First-principles data

Calculations on the (11̄0) Cu₄SnSiTe₆ surface (P1) with r2SCAN+rVV10 yield a surface energy of 0.47 J/m2. Calculations on Mg₁₁Zn₄InS₁₆ (I4/mmm) with r2SCAN meta-GGA yield a formation energy of -1.33 eV/atom. Calculations on the (010) CaLaN₃ surface (Cm) with r2SCAN meta-GGA yield a surface energy of 1.00 J/m2. Calculations on Ga2Se5 (C2/m) with r2SCAN meta-GGA yield a holes' distance to the next band at their edge of 0.49 eV.